First-principles data

We ran HISS on RuCo2Ni2 [R-3m, rhombohedral] (remark: doubtful) and found that its atomic volume is 12.8 Å3/atom.